Computed values

germanium(II) telluride [No. 160], polar rhombohedral structure, in tension along [2-1-13], other stresses relaxed | r2SCAN meta-GGA | strain energy at 10% tensile strain 15.3 meV/atom | strain energy at 11.2% tensile strain 18.0 meV/atom | strain energy at 12.5% tensile strain 20.9 meV/atom | strain energy at 15% tensile strain 26.4 meV/atom